DFT results

[r²SCAN+rVV10] (331) zinc-blende InN surface: surface energy per unit area = 2.04 J m⁻²
[r²SCAN+rVV10] KPo4Te3 in P4/mmm, no. 123: magnetic moment per atom = 0.00 μB per atom
[HSE06] BeAl10O16 in R3m, no. 160: calculated Eg = 6.40 eV
[HSE06 with spin-orbit coupling] beta-LiAsSe2: offset of the lowest direct bandgap above the fundamental bandgap (HSE06 hybrid functional with spin–orbit interaction) = 0.11 eV, Eg(HSE06) − Eg(HSE06+SOC) = 0.05 eV
[Meep, on r²SCAN with the gap of HSE06] Bi4GeO7Te in Pmc2_1, no. 26: wire-grid PER at 248 nm = 36.7 dB, transmittance of the wire-grid polariser at a wavelength of 248 nm = 43 %
[r2SCAN] Na2TiF6 in R3, no. 146: heat of formation = -3.44 eV per atom
[r²SCAN+rVV10] NaLiV2Mo2O12 in R3: mass density = 4.19 g/cm3, energy relative to competing phases = 63 meV per atom, cohesive energy = 5.56 eV per atom
[r2SCAN] ringwoodite (Mg2SiO4): phononic thermal conductivity κph parallel to the crystallographic a axis at 300 K from the BTE at the r2SCAN level = 33.37 W/m·K, κph(300 K) parallel to b from the Peierls–Boltzmann equation at the r²SCAN level = 33.37 W/m·K, r2SCAN BTE lattice thermal conductivity along c at 300 K = 33.37 W/m·K, Λ50 at 300 K (phonon BTE, r2SCAN) = 60.7 nm, isotropic average of the lattice thermal conductivity tensor at 300 K without isotopic disorder (phonon Boltzmann equation, r2SCAN meta-GGA) = 34.49 W/m·K, four-phonon contribution to the total scattering rate of heat-carrying phonons at 300 K (BTE, r2SCAN) = 3.4 % [experimental value: Mg2SiO4 (forsterite, Pnma): thermal conductivity 3.3 W/(m K) (ceramic), thermal conductivity 4.8 W/(m K) (298 K, average of literature measurements, mostly 20-35 C)]
[Boltzmann equation in r²SCAN+U] PbCoSiO4 in P2_1, no. 4 (remark: without scattering by spins): κL,max/κL,min at 300 K from the r²SCAN+U phonon BTE = 1.36, lattice thermal conductivity along the least conductive direction at 300 K (BTE, r2SCAN+U) = 0.88 W/m·K, orientation-averaged phonon thermal conductivity at T = 300 K from r²SCAN+U Boltzmann transport calculations = 1.06 W/m·K
[optB86b-vdW] MgTeSe in Pmn2_1, no. 31: volume = 26.5 Å3/atom
[r²SCAN+rVV10] (001) PtTe8 surface in Fmmm, no. 69: surface energy per unit area = 0.23 J m⁻²
[G0W0 from r²SCAN (with r²SCAN's spin-orbit coupling added)] wurtzite-derived Mg2SbN3 in Cmc21: calculated direct bandgap Eg,dir (G0W0 with SOC) = 3.08 eV, lowest direct bandgap relative to the fundamental bandgap (one-shot GW with spin-orbit interaction) = 0.00 eV